First-principles data

r2SCAN gives Mg₅ZnO₆ (space group P6̄m2, #187) (+2% isotropic strain within the (112̄0) plane) a strain energy of 4.896 meV per atom and an average in-plane stress (σ_xx + σ_yy)/2 (tensile > 0) of 3.918 GPa.
PET-OMat-S (machine-learned potential) predicts that MgZn4Se3Te2 (space group R3m) (-2% biaxial strain in the (0001) plane) has a strain energy of 6.438 meV per atom and an average in-plane stress (σ_xx + σ_yy)/2 (tensile > 0) of -1.968 GPa.
CHGNet 0.3.0 (machine-learned potential) predicts that NaAgF₂ (space group P2₁/m, #11) (+1% axial strain in the [100] direction) has a strain energy of 0.171 meV per atom and a uniaxial stress (tension positive) of 0.339 GPa.
SevenNet-0+D3(BJ) (machine-learned potential) predicts that K2SrSnTe4 (space group I-42m) (-1.5% uniaxial strain along [100]) has a strain energy of 0.629 meV per atom and a uniaxial stress (tension positive) of -0.396 GPa.
PBEsol gives Ba2LaTaO6 (space group R-3) (-1% biaxial strain in the (0001) plane) a strain energy of 2.206 meV per atom and an average in-plane stress (σ_xx + σ_yy)/2 (tensile > 0) of -2.210 GPa.
LDA predicts that B20 CoSi (space group P213) (+1.2% uniaxial strain along [110]) has a strain energy of 1.532 meV per atom and a uniaxial stress (tension positive) of 3.934 GPa.
rVV10 gives SnSi2Ge3 (space group Cm) (-2% biaxial strain in the (001) plane) a strain energy of 8.078 meV per atom and an average in-plane stress (σ_xx + σ_yy)/2 (tensile > 0) of -2.591 GPa.
PBEsol predicts that zinc-blende BP (space group F-43m) (+2% uniaxial strain along [110]) has a strain energy of 5.212 meV per atom and a uniaxial stress (tension positive) of 7.238 GPa.
GFN1-xTB (tight binding) predicts that Mo3S3Se2Te (space group Cm) (-1.5% biaxial strain in the (001) plane) (remark: doubtful: it relaxed to a cell whose proportions differ from the given one's by over 8%) has a strain energy of 4.153 meV per atom and an average in-plane stress (σ_xx + σ_yy)/2 (tensile > 0) of -2.417 GPa.
r2SCAN predicts that Cd₂Zn₄S₃Se₃ (space group P3m1, #156) (-0.5% isotropic strain within the (101̄0) plane) has a strain energy of 0.393 meV per atom and an average in-plane stress (σ_xx + σ_yy)/2 (tensile > 0) of -0.553 GPa.
r2SCAN+D3(BJ)-ATM+SOC predicts that In₅AlP₄Sb₂ (space group P3m1, #156) (-0.75% axial strain in the [11̄00] direction) has a strain energy of 0.368 meV per atom and a uniaxial stress (tension positive) of -0.581 GPa.
rVV10 predicts that ordered InSe₂.₅S₀.₅ (space group P1, #1) (+1% axial strain in the [001] direction) has a strain energy of 0.260 meV per atom and a uniaxial stress (tension positive) of 0.292 GPa.
r2SCAN predicts that ordered K₀.₅Rb₁.₅PtH₂ (space group P4̄m2, #115) (-2.4% axial strain in the [100] direction) has a strain energy of 1.344 meV per atom and a uniaxial stress (tension positive) of -0.687 GPa.
LDA predicts that ordered AlAs₀.₅Sb₀.₅ (space group P3m1, #156) (-1.2% isotropic strain within the (101̄0) plane) has a strain energy of 3.059 meV per atom and an average in-plane stress (σ_xx + σ_yy)/2 (tensile > 0) of -1.634 GPa.
Hartree-Fock predicts that CuZn₂GaTe₄ (space group I4̄2m, #121) (-1.6% isotropic strain within the (100) plane) has a strain energy of 3.438 meV per atom and an average in-plane stress (σ_xx + σ_yy)/2 (tensile > 0) of -1.088 GPa.
PBEsol gives ZnGeO₃ (space group Amm2, #38) (+1.6% axial strain in the [010] direction) a strain energy of 2.229 meV per atom and a uniaxial stress (tension positive) of 3.159 GPa.
r2SCAN+rVV10 predicts that GeBi₂SeTe₃ (space group R3m, #160) (+1.2% isotropic strain within the (112̄0) plane) has a strain energy of 1.756 meV per atom and an average in-plane stress (σ_xx + σ_yy)/2 (tensile > 0) of 0.730 GPa.
MEAM (force field) predicts that 27R-SiC (-3% axial strain in the [11̄00] direction) has a strain energy of 10.59 meV per atom and a uniaxial stress (tension positive) of -10.77 GPa.
r2SCAN gives B₃N₂P (space group Imm2, #44) (-1% isotropic strain within the (100) plane) a strain energy of 3.926 meV per atom and an average in-plane stress (σ_xx + σ_yy)/2 (tensile > 0) of -7.845 GPa.
PBEsol gives ordered In₀.₂Ga₀.₈P₀.₂As₀.₈ (space group R3m, #160) (-0.75% isotropic strain within the (0001) plane) a strain energy of 1.240 meV per atom and an average in-plane stress (σ_xx + σ_yy)/2 (tensile > 0) of -1.156 GPa.
r2SCAN-L gives Ta3Sn (space group Pm-3n) (-0.5% uniaxial strain along [111]) (remark: doubtful: the k-mesh, or the interpolation on it, may be too coarse) a strain energy of -0.041 meV per atom and a uniaxial stress (tension positive) of 0.167 GPa.
PBEsol gives RbIn₄I₅ (space group I4/m, #87) (+0.75% isotropic strain within the (001) plane) a strain energy of 0.628 meV per atom and an average in-plane stress (σ_xx + σ_yy)/2 (tensile > 0) of 0.318 GPa.
GFN1-xTB (tight binding) gives h-BN (space group P63/mmc) (+4.5% shear strain between [1-100] and [0001]) a strain energy of 0.018 meV per atom and a σ_shear of 0.017 GPa.
PBEsol predicts that zinc-blende ZnS (space group F-43m) (-3% biaxial strain in the (111) plane, other dimensions held) has a strain energy of 23.00 meV per atom and an average in-plane stress (σ_xx + σ_yy)/2 (tensile > 0) of -6.492 GPa.